Calculated properties

compound; space group; case; method; remark; result
layer of atomic N on the Mo(110) surface; -; 5.3 at./nm² of N; RPBE on rescaled rev-vdW-DF2 geometries; the same calculation in rev-vdW-DF2 missed its lab check on pure metals; mean adsorption energy per N atom (N taken from gaseous NH3 minus 3/2 H2, negative if exothermic) -0.66 eV
N2H4/CoSi2(111) adsorption system, bare substrate with Si-Co-Si trilayer termination; -; molecular adsorbate, areal density 0.91 nm⁻²; vdW-DF2; not checked against measurements; adsorption energy (negative if bound) -0.79 eV
InGaZnO4; P2/m, No. 10; indium interstitial, Ga and Zn ordered in rows, charge +3, on the In site with 6 O at 2.17 to 2.23 Å, atom: O with 2 Ga at 1.90 to 1.91 Å, 1 In at 2.05 Å and 1 Zn at 2.45 Å, 2.0 Å from the defect; HSE06 ΔSCF on r2SCAN geometries; such values missed their lab check; "core-level O 1s binding-energy shift (relative to the same site in the perfect crystal) 1.15 eV; core-level O 1s binding-energy shift (relative to the mean over O's sites in the perfect crystal) 1.42 eV"
α-cristobalite SiO2(101) surface with 4.9 single silanol groups per nm²; -; "Hf atom (in Cl2Hf; bonded to 2 Cl, and to 2 O of the surface) of the adsorbed product of the step O-H* + O-HfCl3* → (O)2HfCl2* + HCl (earlier: HfCl4 binds at O-H and loses Cl as HCl), areal coverage of 0.61 per square nanometer"; HSE06 ΔSCF on r2SCAN+rVV10 geometries; "its lab check passed, but had no case like this; its calibration, in a metal, may not carry over; the product may have lower forms; less sure for a transition metal in a compound"; core-level Hf 4f7/2 binding energy (from the vacuum level of the adsorbate-free surface, calibrated to one measured line) 23.32 eV
Al substituting for Sc at the asymmetric 35.4° grain boundary (1 -4 1)/(-11 -4 5) (Σ27) in L12 Al3Sc; -; minimum-energy configuration among those tested, 0.94 antisite atoms/nm²; LAK + Landauer transport; "the same calculation in r2SCAN missed its lab check on pure metals' clean boundaries; includes any change in the boundary's own structure"; specific resistance added to the clean boundary's -0.129 fΩ m²
pristine W(110); -; "reaction Hf(OtBu)4 → C16H35HfO4* + H* (by C-H scission; Hf(OtBu)4 = tetrakis(tert-butoxo)hafnium) at a full inhibitor layer of (dimethylamino)trimethylsilane (bound by SiMe3(NMe2) → SiC5H14N* + ½ H2; 2.0 per nm²), 10 Pa gas pressure, 1.48 nm² cell"; transition-state theory on optB88-vdW//r2SCAN+rVV10; "not checked against measurements; with estimated vibrations"; "Arrhenius activation energy of the reaction from the adsorbed state (250 °C) 1.71 eV; log10 of the rate constant of the reaction from the adsorbed state in s⁻¹ (250 °C) -6.7; log10 of the reverse rate constant in s⁻¹ (250 °C) 3.1; log10 of the reaction probability per collision (250 °C) -18.2"
non-crystalline Ga-Zn oxide of metal composition Ga:Zn = 1:1; -; "Zn atom (neighbours O at 1.97, 2.00, 2.04, 2.11 and 2.24 Å; nearest metal Ga at 2.86 Å), defect-free quenched configuration #2"; r2SCAN ΔSCF; "not checked against measurements; a learned potential made the glass"; core-level Zn 2p binding-energy shift (relative to its element's mean in the defect-free film) -0.53 eV
pair of neutral P and Rb atoms in vacuum; -; lowest-energy electronic solution found, classical scattering integral over the repulsive part of the pair potential, energy as ECM; scalar-relativistic LDA; not checked against measurements; "momentum-transfer cross section (at 100 eV) 3.95 Å²; momentum-transfer cross section (at 300 eV) 2.29 Å²; momentum-transfer cross section (at 1000 eV) 1.09 Å²; momentum-transfer cross section (at 3000 eV) 0.510 Å²"
CH3CH2CHC* dissociation to CH3CHCHC* + H* at the (111) surface of iridium; -; -; optB88-vdW//rev-vdW-DF2; the same calculation in rev-vdW-DF2 missed its lab check; activation barrier from the adsorbed reactant 0.86 eV
beta-Si3N4; -; complex of a silicon-on-nitrogen antisite defect and a nitrogen-site vacancy, charge 0, on the N site with 3 Si at 1.73 Å and the N site with 3 Si at 1.73 to 1.74 Å, atom: N with 3 Si at 1.76 to 1.77 Å, 2.7 Å from the defect; r2SCAN ΔSCF; such values missed their lab check; "core-level N 1s binding-energy shift (relative to the same site in the perfect crystal) 0.23 eV; core-level N 1s binding-energy shift (relative to the mean over N's sites in the perfect crystal) 0.34 eV; initial-state part of the N 1s shift (relative to the same site in the perfect crystal) 0.51 eV; final-state (screening) part of the N 1s shift (relative to the same site in the perfect crystal) -0.28 eV"
B- and P-doped silica glass with B:P:Si = 3:2:14 (simulated as Si28B6P4O75); -; reaction P=O + H2O → P(OH)-OH of one molecule with one P=O bond, at one 1.46 Å bond picked for a low product, with the attacked P bonded to 4 O, and the double bond's O to 1 P; PBE0-D3(BJ) on r2SCAN+rVV10 geometries; "not checked against measurements; the glass is a bond-switching model; other bonds change too"; energy of the molecule beside the bond before it reacts (relative to the free gas and the empty glass) -1.00 eV
gadolinium-doped HfO2, monoclinic P21/c polymorph, 6.25% cation-site substitution, 1.56% of O sites vacant as compensation; -; on a (111) polar-phase template at +2% epitaxial strain, in its own energetically favored orientation, one Hf30Gd2O63 quasirandom configuration; r2SCAN+rVV10; not checked against measurements; "mean static permittivity (at fixed strain) 18.1; static permittivity normal to the film (at fixed strain, with its long axis at about 55° to the film's normal, its twofold axis at about 55° to the film's normal and the normal within its obtuse angle) 18.8; mean optical permittivity 4.65; lowest principal static permittivity (at fixed strain) 15.5; middle principal static permittivity (at fixed strain) 19.2; highest principal static permittivity (at fixed strain) 19.7"